Calculated properties

Crystal  System  Theory  Remark  O 1s BE shift vs. mean O BE of the defect-free film [eV]
amorphous InGaZnO4 of low density (5.53 g/cm³)  O atom (neighbours Zn at 1.93 Å (which has 4 O), Zn at 1.97 Å (4 O), Zn at 2.00 Å (4 O), Zn at 2.01 Å (5 O); 3.9 Å from the defect) at an O vacancy holding one H (charge -1; as H on metal; the missing O was bonded to 1 In, 2 Ga and 1 Zn; nearest metals Ga at 1.8 Å, In at 2.5 Å, Ga at 2.5 Å, Zn at 2.7 Å and Zn at 2.9 Å)  HSE06 ΔSCF on r2SCAN geometries  not checked against measurements; a learned potential made the glass; it may ionize in a larger cell; metals trap two of the electrons, and in HSE06 such forms are almost never as stable as charge +1; includes a lasting rearrangement of the glass; without the cell's charged background, about 0.2 eV higher per unit of positive charge  -0.55